Simulation summary

- Pr3Ni6Si2 (Im-3m): r²SCAN real part ε<sub>1</sub> of the complex permittivity for 633 nm light -14, optical dielectric constant (imaginary part, 633 nm) 25